Simulation summary

Crystal  Space group  Case  Theory  Remark  Result  measured
MnFe₂Al₃  P4/mmm  -  PBEsol  -  lowest zone-center optical phonon frequency (negative if imaginary) 173.4 cm⁻¹  -
AlRuAs  P4/nmm  using the MgRuAs cell parameters  r2SCAN  -  nearest-neighbor distance averaged over all atoms 2.614 Å; mean bond length between the Al site and its 10 nearest neighbours 2.810 Å  -
Ga₂GeS  I-42d  -  PBEsol  doubtful: two programs disagree under PBEsol  average κL at 300 K 9.859 W/m·K; 300 K lattice thermal conductivity (LTC) transverse to the c axis 10.06 W/m·K; mean κ_lat of the monoisotopic crystal at T = 300 K 10.09 W/m·K  -
SrAl₂Ge₂O₈  P-3  -  WC  doubtful: it includes the strain energy of another functional's geometry  formation energy per atom -2.5 eV per atom  -
BaPbBO₃Br  P3  (0001)-plane biaxial strain: +2.4%  Hartree-Fock  -  computed direct gap Eg,dir 11.17 eV  -
HfRhSi₂  Pmn2₁  using the HfNiSi₂ cell parameters  AM05  -  mean density of states in a window of roughly ±0.2 eV centred on EF 0.356 states/eV per atom  -
In₄PN₃  P-43m  -  PBEsol  -  V/N 18 Å³/atom  -
CaLi₂As₂  P-3m1  -  PBEsol  -  formation energy per atom -0.6 eV per atom  -
WAg₅  R32  -  SevenNet-0 (machine-learned potential)  -  elastic constant C44 29.46 GPa; Hill-averaged Poisson ratio 0.380; polycrystalline longitudinal sound velocity 3.610 km s⁻¹; aggregate shear-wave velocity VS 1.588 km s⁻¹; θD^el 204.1 K  -
zinc oxide  P6₃mc  (11-20)-plane biaxial strain: -1%  r²SCAN+D4  -  V/N 12 Å³/atom  -
Ge₅Si₃  R3m  ε = +2.4% along [11-20], all other strain components zero  PET-OMAD-S (machine-learned potential)  -  elastic strain energy 5.076 meV/atom; uniaxial stress (tension positive) 3.098 GPa  -
TiOs₂Pb  Fm-3m  -  HISS  doubtful  computed direct gap Eg,dir 0.849 eV  -
MgZn2S2Te  Imm2  -0.8% uniaxial strain along [100]  PBEsol  -  lowest zone-center optical phonon frequency (negative if imaginary) 51.61 cm⁻¹; average κL at 300 K 8.145 W/m·K; mean κ_lat of the monoisotopic crystal at T = 300 K 8.455 W/m·K  -
AgInSe₂O₈  C2/m  -  PBEsol  -  polycrystalline shear modulus in the Voigt-Reuss-Hill approximation 19.54 GPa; Hill-averaged Young's modulus 50.28 GPa; Hill-averaged Poisson ratio 0.287; polycrystalline longitudinal sound velocity 3.695 km s⁻¹; aggregate shear-wave velocity VS 2.020 km s⁻¹  -
Cd₅Hg₂S₆Se  Imm2  -  HSE06  -  computed direct gap Eg,dir 1.175 eV  -
Ga₂STe₂  Imm2  -  r2SCAN  -  V/N 29 Å³/atom  -
SrAlF₆  Fm-3m  -  WC  without LO-TO splitting  highest Γ-point phonon frequency 586 cm⁻¹  -
In₂Si₂S₃O₃  P1  -1% axial strain in the [001] direction  PBEsol  without LO-TO splitting  highest Γ-point phonon frequency 856 cm⁻¹  -
V2PdAgS4  P-3m1  -  r2SCAN  -  computed Eg 0.0 eV  -
AlB3P2Sb2  Cmm2  -  r2SCAN  -  aggregate shear-wave velocity VS 4.178 km s⁻¹; θD^el 533.7 K  -
NiSc₂SiO₆  R-3  -  TASK  -  largest local spin magnetic moment μ_spin 1.726 μ_B  -
Mg₂Si₂PSb₃  C2  -  HSEsol  -  computed Eg 1.3 eV  -
GaTaO4  F-43m  -  TM  -  V/N 25 Å³/atom  -
CaCdZn₂S₄  Amm2  -1.5% axial strain in the [100] direction  r²SCANh  -  computed Eg 2.8 eV  -
Ga₇AlN₅As₃  P3m1  (0001)-plane biaxial strain: -1.5%  r2SCAN  -  V/N 15 Å³/atom  -
hexagonal Laves phase Be₂V  -  -  PBEsol  -  V/N 9 Å³/atom  -
zinc-blende cadmium sulfide  -  -  r²SCAN50  -  computed Eg 4.6 eV  band gap = 2.4 eV (zincblende, 300 K, direct)
Mo₇Ir  Pm-3  using the Ta₇Ir cell parameters  r2SCAN  -  nearest-neighbor distance averaged over all atoms 2.667 Å; mean first-shell distance ⟨R⟩ for the Mo site 3.011 Å  -
InGa₅P₃Sb₃  P3m1  3 GPa  GAM  -  computed Eg 0.0 eV  -
LaAu₅  F-43m  -  r2SCAN  -  computed Eg 0.0 eV  -
LuTaS₄  P2/c  -  r2SCAN  -  formation energy per atom -1.5 eV per atom  -
TiRuAs  P-62m  -  WC  -  mean density of states in a window of roughly ±0.2 eV centred on EF 0.779 states/eV per atom  -